| Crystal | Space group | Case | Method | Theoretical E_P at the smallest direct gap [eV] |
|---|---|---|---|---|
| BaSnGe3O9 | No. 188 | gap: HSE06, wavelength: 589, thickness: 500 | DFT-r2SCAN | 0.00 |
| orthorhombic Ca2Si | No. 62 | - | DFT-r2SCAN | 0.00 |